With rev-vdW-DF2, we obtain for the reaction HCOO* → HCO* + O* on Ru(0001) a transition-state C–O bond length for the bond being broken of 1.68 Å, an abs(ν_imag) at the TS, rigid slab of 408 cm⁻¹, a q_Bader(ads) at the TS of -0.98 e and a ΔZPE‡ (forward) of -0.08 eV. Calculations on the reaction CH2CCHC(CH2)O* → CH2CCHCCH2* + O* on Mo(111) with rev-vdW-DF2 yield a transition-state C–O bond length for the bond being broken of 1.84 Å, an abs(ν_imag) at the TS, rigid slab of 469 cm⁻¹, a q_Bader(ads) at the TS of -2.19 e and a ΔZPE‡ (forward) of -0.07 eV.